Calculated properties

We ran r2SCAN on tetragonal Mn3GeC (space group I4/mcm) and found that its modulus of elasticity in shear is 92.3 GPa, its Young's modulus E is 228 GPa, its Poisson's ratio is 0.23, its ρ is 7.12 g/cm^3, its modulus of hydrostatic compression is 142 GPa and its universal anisotropic index is 0.66.

When monoclinic La3B2N3 (space group P2/m) is calculated with r2SCAN, the absorption cross section per particle volume (C_abs/V) for a small sphere immersed in water, 400 to 700 nm is 19 μm²/μm³ and the absorption cross section per particle volume (C_abs/V) for a small sphere immersed in water, 700 to 1350 nm is 11 μm²/μm³.